Calculated properties

Ge(001)-(2×1)-F surface, reaction H2(g) + F* → H* + HF(g) (exchange with a surface group; the two bonds swap partners) at a surface Ge atom, slab model with a 2.56 nm² lateral cell; RPBE//r²SCAN+rVV10 (remark: not checked against measurements); pre-reaction adsorption energy, negative when bound 0.10 eV; energy change on going from the separated reactants to the separated products 0.09 eV; reaction energy to the adsorbed product state, referenced to the separated reactants, before desorption -0.05 eV; desorption energy of the gas-phase product 0.14 eV
amorphous InGaZnO_x (In/Ga/Zn molar ratio 10/1/1), O atom (neighbours In at 2.07 Å (which has 5 O), In at 2.12 Å (6 O), In at 2.13 Å (6 O); 2.69 Å from the defect) at interstitial H (charge -1; as H on metal; nearest metals In at 1.8 Å, Ga at 2.3 Å, In at 2.9 Å, In at 2.9 Å and In at 3.7 Å); HSE06 on r²SCAN geometries (remark: such values missed their lab check; a learned potential made the glass; usually not the lowest form at this charge; the sign means little, as η is near 1); nuclear quadrupole coupling constant C_Q of ¹⁷O 3.77 MHz; ηQ 0.99
wurtzite Zn0.67Mg0.33O in which Li replaces 8.33% of the cations and 4.17% of the O sites are left vacant for charge compensation, fully relaxed, one Zn28Mg16Li4O46 SQS, uniform switching through the layered hexagonal (P6_3/mmc) structure; r²SCAN+rVV10; transition-state volume per cation 22.72 Å3; c/a (TS) 1.358; calculated band gap (at the transition state) 1.85 eV
gaseous InHEt2, name: diethylhydridoindium; binary-encounter-Bethe (BEB) theory on G0W0 levels//ωB97X-D3(BJ) (remark: not checked against measurements); total electron-impact ionization cross section Q_ion(10 eV) 0.281 Å²; total electron-impact ionization cross section Q_ion(12 eV) 0.970 Å²; total electron-impact ionization cross section Q_ion(15 eV) 2.89 Å²; total electron-impact ionization cross section Q_ion(20 eV) 6.88 Å²; total electron-impact ionization cross section Q_ion(30 eV) 12.4 Å²; total electron-impact ionization cross section Q_ion(50 eV) 16.8 Å²
gas-phase dissociative electron attachment e⁻ + ScH(NMe2)2 → Sc(NMe2)2 + H⁻; r²SCAN-D4//ωB97X-D3(BJ) (remark: not checked against measurements); 0 K thermochemical limit for the reaction 2.42 eV
cubic GaAs (F-43m, no. 216), Si_As at the Ga core of the vacancy-type Frank partial, b = 1/3⟨111⟩, ξ = ⟨110⟩, SF plane (111), best core geometry from the search, supercell length 16.0 Å per defect along the line; HSE06 on r²SCAN geometries (remark: the same calculation in r2SCAN missed its lab check in Si; includes the potential of a charged line, which depends on the cell); defect–dislocation interaction energy, attraction counted as positive, Fermi energy 0.1 eV above the valence band edge 0.47 eV; defect–dislocation interaction energy, attraction counted as positive, Fermi energy 1.22 eV above the valence band edge 0.27 eV
bare hexagonal La2O3(0001), etch step SOCl2(g) → Cl (on 2 La) + SOCl (on 1 La and 1 O), with the surface's La-O formed (SOCl2 breaking its S-Cl bond), 1.20 nm² cell; r²SCAN+rVV10 (remark: the saddle covers only a later part of the step; charges from the smooth valence density); q_Bader(reacting La) at the TS 2.09 e; q_Bader(reacting O) at the TS -1.25 e; q_Bader(reacting S) at the TS 1.88 e; q_Bader(reacting Cl) at the TS -0.55 e
hexagonal TaB2 (P6/mmm, no. 191), interstitial Zn (Zn_{i}) diffusion; DFT-r2SCAN; QTAIM (Bader) net atomic charge of Zn at the saddle point -0.01 e; μ(Zn) at the transition state 0 μB; relaxation volume ΔV_rel at the transition state 21.9 Å3; minimum Zn-B distance at the transition state 1.90 Å; minimum Zn-Ta distance at the transition state 2.21 Å
4H-SiC, point defect Ni_{i}, 4H polytype, charge +1, 1 unpaired electron(s), no free-carrier scattering, 1×10²⁰ defects/cm³; PBEsol (partly with r²SCAN force constants) + T-matrix and Boltzmann transport (remark: the same calculation in r2SCAN missed its lab check on dopants that give free carriers; the defect's scattering is probably a little low; leaves out scattering by the defect's spin or reorientation; rough, as its electronic state depends on the k-points; sensitive to a small gap between the defect's levels); lattice thermal conductivity perpendicular to the c axis at room temperature 174 W m⁻¹ K⁻¹; phonon thermal conductivity parallel to the c-axis at room temperature 155 W m⁻¹ K⁻¹
the Mo vacancy on Si-terminated C11b MoSi2(101), ideal cut, lowest-energy termination; DFT-r2SCAN (remark: not checked against measurements; its lowest form is Si vacancy plus Si on Mo's site; a lower path may exist; may depend on the cell's size; may not be converged with the cell's size; uses lower magnetic states in which it wasn't relaxed; this ideal face wouldn't be stable in equilibrium); attempt frequency ν0 (Vineyard) along [010] 49 THz; magnitude of the imaginary frequency at the saddle point, along [010] 1.8 THz
hydroxylated α-cristobalite SiO2(101) (single silanols, 4.9 OH/nm²), band of the bend of OH bonded to Si (mixed with the Si-O stretch of OH bonded to Si; motion of the slab's own bonds; 2 modes per cell) at the reacting site before the step O-H* + HfCp(NMe2)3 → O-Hf(C5H5)(NMe2)2* + HNMe2, computational cell 1.6 nm² in area; rev-vdW-DF2 (remark: such values missed their lab check in r2SCAN+rVV10); harmonic band position averaged over modes with intensities as weights 976 cm^-1
ferroelectric orthorhombic HfO2, V_{O}-C_{O} associate, charge +3, spin 1/2, on the O site with 3 Hf at a mean 2.10 Å and the O site with 4 Hf at a mean 2.18 Å, about C1 symmetry, nucleus: Hf with 7 O at 2.03 to 2.26 Å, 4.72 Å from the atom with the most spin; r²SCAN on HSE06 geometries (remark: the electron may be partly the host's own); Voronoi atomic spin population ρ 0.005 electrons
B1 MgO, point defect Ge_{Mg}, M_tot = 1 μ_B at q = +1, M_tot = 0 μ_B at q = 0; DD-r²SCAN (remark: one charge is never the lowest (negative U); such values missed their lab check); vertical emission energy for radiative capture of an electron by the defect in charge state +1 1.92 eV; vertical photoionisation energy for electron release from charge state 0 5.37 eV; vertical photoluminescence energy for hole capture at charge 0 3.26 eV; vertical valence-band-to-defect transition energy, initial charge +1 6.70 eV
amorphous In-Ga-Zn oxide (In:Ga:Zn = 2:3:1), O atom (bonded to 1 In and 2 Ga; 2.94 Å from the defect) at an O vacancy holding one H (charge +1; as H on metal; the missing O was bonded to 2 In and 2 Ga; nearest metals Ga at 1.9 Å, In at 2.3 Å, Ga at 2.5 Å, In at 2.8 Å and Ga at 3.6 Å); LAK on r²SCAN geometries (remark: such values missed their lab check; a learned potential made the glass); nuclear quadrupole coupling constant C_Q of ¹⁷O 5.40 MHz
the aqueous cleavage of the Ti-N bond of Ti(NH2)3-NHTi(NH2)3 (a cluster model of a nitrogen-rich nitride of Ti) by HO2⁻ (keeping its O-O bond), 3 further explicit waters, etchant at 1 mol/L, a path on which the metal first binds the new group; PBE0-D3(BJ)/SMD//B3LYP-D4 (remark: this method missed its lab check; in ωB97M-V/SMD it lies below a neighboring minimum, so is no barrier from that side; includes the metal's uptake of water; the metal may hold too few waters; forms with a further bridge, which can be much lower, were left out); ΔG(separated reactants → TS2) at 25 °C (H transfer) -288.1 kJ mol⁻¹
In-segregated Cu(111)/wz-AlN(000-1) coincidence interface, N-terminated, 0.72 nm² of interface per solute atom, surface cell ratio 13:9, relative rotation 13.9°, residual AlN strain -2.2% / -2.2%; RPBE (remark: the same calculation in r2SCAN missed its lab check; an idealized interface, with no sites tried inside the AlN; the cell's two interfaces act on each other across the thin layer; the fracture surfaces are metastable; the conductor would break within itself first); solute-induced change in the work of separation per solute atom in the Rice-Wang model, solute on the Cu side after fracture (negative = embrittling) -0.28 eV
V_O–N pair near the SiO2/GaN heterointerface on the polar faces, 0.7 Å into amorphous SiO2 from interface 1 (Ga face, (0001), of GaN); DFT-r2SCAN (remark: one site in one model; not checked against measurements); nitrogen binding energy (positive when bound, relative to the free atom) for a charge-conserving reaction at q = +1 4.35 eV; nitrogen binding energy (positive when bound, relative to the free atom) for a charge-conserving reaction at q = 0 5.23 eV; nitrogen binding energy (positive when bound, relative to the free atom) for a charge-conserving reaction at q = -1 6.46 eV; binding energy of N in the p-type limit (EF at the GaN VBM, free-atom reference, positive if bound) 2.98 eV; binding energy relative to an isolated N atom with the Fermi level at midgap of GaN (positive = bound) 5.23 eV; energy cost of removing the bound N as a free atom with EF at the conduction band edge of GaN 6.17 eV
reaction IrCp(CO)2* + O* → Ir(cyclo[CCHCHCHCH])(CO)2* + OH* on Ir(111) precovered with 7.4 O per nm², slab area 1.61 × 10⁻¹⁴ cm² per cell; r²SCAN+rVV10//rev-vdW-DF2 (remark: the same calculation in rev-vdW-DF2 missed its lab check on clean surfaces' barriers); barrier height from the separately adsorbed reactants 1.79 eV
amorphous In-Zn oxide (In:Zn = 1:5), O atom (of a hydroxyl; neighbours Zn at 1.97 Å (which has 5 O), Zn at 2.05 Å (5 O), Zn at 2.09 Å (5 O); H at 0.969 Å; 0.97 Å from the defect) at interstitial H (charge +1; as a hydroxyl; nearest metals Zn at 2.4 Å, Zn at 2.5 Å, Zn at 2.5 Å, Zn at 2.6 Å and Zn at 2.6 Å); LAK on r²SCAN geometries (remark: such values missed their lab check; a learned potential made the glass; includes a lasting rearrangement of the glass); nuclear quadrupole coupling constant C_Q of ¹⁷O -6.93 MHz; ηQ 0.11
TiSi2(001) (Strukturbericht C54, clean surface), reacted PCl3 (split into P (on Si and Ti) and 3 × Cl (on Ti)), surface concentration Γ = 0.64 nm⁻²; r²SCAN on r²SCAN+rVV10 geometries (remark: the thin slab distorts; the surface is metastable, as it has a lower form; other products may be lower); work function Φ of the adsorbate/substrate system 4.83 eV
Te-doped GaAlAs2 (P-4m2, 1.4×10²¹ cm⁻³, 6.25% of As sites substituted), periodically doped ordered alloy, neutral impurities, r2SCAN cell parameters from before doping, excluding SOC; HSE06 on r²SCAN geometries (remark: this method missed its lab check); calculated Eg(charged) − Eg(neutral) for the undoped host with as many extra electrons in jellium -0.018 eV
GaMe3 adsorbed on β-Si3N4(0001) with 6.0 Cl and 6.0 NH per nm², coverage 0.67 per nm², reacted: split into GaC2H6Cl (with Cl from the surface, unbound) and CH3 (on Si), 1 Ga-C bond opened; HSE06-D3//r²SCAN+rVV10 (remark: not checked against measurements; other products may be lower); energy change on reactive adsorption of the gas-phase molecule (negative if exothermic) -1.06 eV
W2N (I41/amd), free-standing 0.75 nm thick (101) film, 12 atomic layers, both faces W-terminated and cut 0.94 Å above the next N/W layer; PBEsol on rescaled r²SCAN geometries (remark: this method missed its lab check on elements' work functions); WF 4.39 eV
the reaction HN(CH3)2* → N(CH3)2* + H* on Al-terminated NiAl(100); optB88-vdW//rev-vdW-DF2 (remark: not checked against measurements); energy of reaction with all species adsorbed separately -0.70 eV
unsupported 6-cation-layer (001) slab cleaved from ferroelectric o-Hf0.5Zr0.5O2 (Pca21), polar axis c, Hf and Zr in alternate planes, 1×2 cell, with 2 × (OH⁻ added on the positive face and H⁺ added on the negative face), doped with 1 La for Hf and 1 F for O per 53 Å² cell, dopants in the outermost cation layer at the polarization's positive face; r²SCAN on r²SCAN+rVV10 geometries (remark: not checked against measurements; sensitive to the arrangement of H); vacuum-level offset of the doped film minus that of the undoped film (positively polarized surface relative to negatively polarized surface) 0.12 eV
Ga2O3 (amorphous), 12 O atoms (those within 4 Å of the defect) at an O vacancy (charge 0; the missing O was bonded to 3 Ga; nearest metals Ga at 1.4 Å, Ga at 1.7 Å, Ga at 2.3 Å, Ga at 3.0 Å and Ga at 3.6 Å); DFT-r2SCAN (remark: not checked against measurements; a learned potential made the glass); mean O 1s ΔBE (initial state, same atoms, defective minus defect-free) -0.01 eV
SiH4/RhSi(011) (MnP-type, b < a < c setting, Si-terminated) with 12.6 Si/nm² preadsorbed, slab area 1.58 × 10⁻¹⁴ cm² per cell; optB88-vdW//rev-vdW-DF2 (remark: the same calculation in rev-vdW-DF2 missed its lab check on clean surfaces; the search may have missed a lower arrangement of the layer; it binds differently on the clean surface); shift in adsorption energy vs. the clean surface (positive if weaker) 0.05 eV
clean Ti(0001) surface, surface Ti atom (bonded to 9 Ti, and to 2 O of the adsorbate; 0.2 Å above the adsorbate-free surface's top heavy atom; one of 2 alike) beside reacted RuO4 (split into ORu (on Ti) and 3 × O (on Ti)), surface concentration Γ = 0.84 nm⁻²; r²SCAN+rVV10 (remark: other products may be lower); minimum Ti–Ti bond length 2.85 Å; Ti-Ti bond length (max) 3.05 Å; shortest surface–adsorbate Ti–O distance 1.92 Å; longest Ti–O(ads) bond length 1.93 Å
non-crystalline In-Ga oxide of metal composition In:Ga = 2:1, O atom (bonded to 4 In; 3.73 Å from the defect) at interstitial H (charge -1; as a hydroxyl; nearest metals In at 2.4 Å, In at 2.5 Å, In at 2.5 Å, In at 2.6 Å and Ga at 3.0 Å); LAK on r²SCAN geometries (remark: such values missed their lab check; a learned potential made the glass; metals trap two of the electrons, and in HSE06 such forms are almost never as stable as charge +1; includes a lasting rearrangement of the glass; the sign means little, as η is near 1); nuclear quadrupole coupling constant C_Q of ¹⁷O 1.25 MHz
amorphous Al2O3 sandwiched between Mo(110) electrodes with 6.2 additional O atoms/nm², O atom (bonded to 3 Al at 1.75 to 1.94 Å; 2.4 Å from the defect's centre; 3.0 Å into the amorphous Al2O3 from the electrode's outer plane) at an O vacancy (1.2 Å outside the electrode's outer plane) in a stack; PBEsol ΔSCF on r²SCAN geometries (remark: atoms' shifts narrowly missed their lab check; one small model of the interface; the stack has a lower, rebuilt form); change in the same atom's O 1s binding energy on introducing the defect -0.07 eV; O 1s initial-state shift referenced to the same atom without the defect 0.31 eV; final-state term of ΔEB(O 1s) relative to the same atom in the defect-free model -0.38 eV
amorphous In-Zn oxide (In:Zn = 1:2), O atom (bonded to 2 In and 2 Zn; 3.12 Å from the defect) at an O vacancy holding one H (charge +1; as H on metal; the missing O was bonded to 3 Zn; nearest metals Zn at 1.7 Å, Zn at 1.8 Å, Zn at 2.7 Å, Zn at 2.9 Å and Zn at 3.2 Å); DFT-r2SCAN (remark: not checked against measurements; a learned potential made the glass; without the cell's charged background, about 0.2 eV higher per unit of positive charge; with the core hole its sign may differ); initial-state O 1s core-level shift (CLS) from the mean O binding energy in the defect-free film 0.25 eV; initial-state O 1s core-level shift (CLS) from the same atom's binding energy in the pristine structure -0.07 eV
cubic ZnSe, point defect Se_{Zn}, charge 0, atom: Se with 3 Se at 2.56 Å, part of the defect; r²SCAN ΔSCF (remark: such values missed their lab check, which had only other elements); Se 3d binding energy shift with respect to the pristine bulk 0.60 eV; initial-state contribution to the Se 3d core-level shift relative to the perfect crystal 0.95 eV; final-state relaxation contribution to the Se 3d BE shift from the perfect-lattice value -0.35 eV